Within transition-state theory on HSE06-D3(BJ)//r2SCAN+rVV10, the reaction Ru(dmbd)(CO)3 → Ru(dmbd)(CO)2* + CO (Ru(dmbd)(CO)3 = tricarbonyl(2,3-dimethylbutadiene)ruthenium) at a full inhibitor layer of bis(dimethylamino)dimethylsilane (bound by SiMe2(NMe2)2 + H* → SiC4H12N* + C2H7N; 2.1 per nm²) on amorphous SiO2 film surface with an areal OH density of 4.1/nm² (1.45 nm² surface unit cell, gas-phase pressure of 10 Pa) (remark: not checked against measurements; one patch of a glass that a learned potential made; the slab has a lower form; with estimated vibrations) is found to have a log10 k_fwd (k_fwd in s⁻¹, adsorbed reactant) at 250 °C of -11.8.
The reaction [C2H3O2]* + MoO2Cl2 → Cl* + [C2H3O2]MoO2Cl* at a full inhibitor layer of acetic acid (bound by AcOH + OH* → C2H3O2* + H2O; 5.4 per nm²), less one molecule per cell, on amorphous Al2O3 with 7.2 OH per nm² (1.11 nm² cell, gas at 10 Pa) was studied in transition-state theory on ωB97M-V//r2SCAN+rVV10 (remark: not checked against measurements; one patch of a glass that a learned potential made; the reference layer relaxed to a lower form; the slab has a lower form; with estimated vibrations), where its log10 k_fwd (k_fwd in s⁻¹, adsorbed reactant) at 400 °C equals 2.1.